r2SCAN predicts that In3Pd2RhY3 (P-62m) has a Rh–In nearest-neighbor distance of 2.75 angstrom, a Pd–In nearest-neighbor distance of 2.88 angstrom and an Y–Pd nearest-neighbor distance of 3.02 angstrom.

r2SCAN+rVV10 predicts that C24H32N6NiO12 (P-1) has a H–O nearest-neighbor distance of 1.02 angstrom, a N–H nearest-neighbor distance of 1.02 angstrom, a H–C nearest-neighbor distance of 1.08 angstrom, a C–O nearest-neighbor distance of 1.22 angstrom, a N–C nearest-neighbor distance of 1.33 angstrom and a C–C nearest-neighbor distance of 1.36 angstrom.

r2SCAN predicts that InHf3C (Cmcm) has a Hf–C nearest-neighbor distance of 2.26 angstrom and a Hf–In nearest-neighbor distance of 2.99 angstrom.

r2SCAN gives Ga2Pt2MnTi (P-3m1) a Pt–Ga nearest-neighbor distance of 2.52 angstrom and a Ti–Mn nearest-neighbor distance of 2.75 angstrom.

r2SCAN+rVV10 gives Ca12As6N (R-3) a Ca–N nearest-neighbor distance of 2.51 angstrom and a Ca–As nearest-neighbor distance of 2.84 angstrom.

r2SCAN+rVV10 gives MgCeBa3S6 (R-3c) a Mg–S nearest-neighbor distance of 2.60 angstrom, a Ce–S nearest-neighbor distance of 2.74 angstrom and a Ba–S nearest-neighbor distance of 3.15 angstrom.

r2SCAN gives IrGe2 (Fm-3m) an Ir–Ge nearest-neighbor distance of 2.56 angstrom.

r2SCAN predicts that Pd13Sb2 (P-1) has a Pd–Sb nearest-neighbor distance of 2.68 angstrom and a Pd–Pd nearest-neighbor distance of 2.75 angstrom.

r2SCAN predicts that Zn3Ag2Ba2 (C2/m) has a Zn–Zn nearest-neighbor distance of 2.50 angstrom, an Ag–Zn nearest-neighbor distance of 2.71 angstrom and a Ba–Ag nearest-neighbor distance of 3.38 angstrom.

r2SCAN predicts that RuGdAsO (P4/nmm) has a Gd–O nearest-neighbor distance of 2.29 angstrom and a Ru–As nearest-neighbor distance of 2.41 angstrom.

r2SCAN gives Co3Ge (Fm-3m) a Co–Co nearest-neighbor distance of 2.45 angstrom and a Co–Ge nearest-neighbor distance of 2.45 angstrom.

r2SCAN gives Zn13Ga3 (Amm2) a Ga–Ga nearest-neighbor distance of 2.51 angstrom, a Zn–Zn nearest-neighbor distance of 2.51 angstrom and a Zn–Ga nearest-neighbor distance of 2.52 angstrom.